C_O defect near the interface between amorphous SiO2 and the amorphous InGaZnO4 beneath it, z = 6.7 Å into amorphous InGaZnO4, with z = 0 at interface 2 by HISS (remark: one site in one model; a metastable level in HSE06; the glass itself may hold the carrier; includes a wider rearrangement of the stack; an unsure charge correction; the same calculation in HSE06 missed its lab check) → transition level above valence band of amorphous InGaZnO4 (+5/+4) 0.83 eV